Computed values

PrMgNi4 (space group F-43m) by DFT-r2SCAN => shear modulus 53 GPa, Young's modulus 138 GPa
Sn3Ta7O20 (space group C2/c) by DFT-r2SCAN => shear modulus 72 GPa, Young's modulus 182 GPa
rhombohedral silver titanium tin telluride (Ag<sub>4</sub>TiSn<sub>3</sub>Te<sub>8</sub>) (space group R-3m) by DFT-r2SCAN => shear modulus 23 GPa, Young's modulus 61 GPa
CsIrPtSiAs (space group Imm2) by DFT-PBEsol => shear modulus 38 GPa, Young's modulus 93 GPa
monoclinic calcium hafnium titanium oxide (Ca<sub>2</sub>HfTiO<sub>6</sub>) (space group P2<sub>1</sub>/c) by DFT-r2SCAN => shear modulus 105 GPa, Young's modulus 263 GPa
monoclinic lanthanum gadolinium aluminum oxide (La<sub>4</sub>Gd<sub>12</sub>Al<sub>16</sub>O<sub>47</sub>) (space group Pm) by DFT-r2SCAN => shear modulus 120 GPa, Young's modulus 299 GPa
monoclinic actinium iridium carbide (Ac<sub>3</sub>IrC<sub>4</sub>) (space group C2/m) by r2SCAN+rVV10 => shear modulus 35 GPa, Young's modulus 93 GPa
tetragonal cadmium tin telluride (CdSn<sub>4</sub>Te<sub>5</sub>) (space group I4/m) by r2SCAN+rVV10 => shear modulus 25 GPa, Young's modulus 64 GPa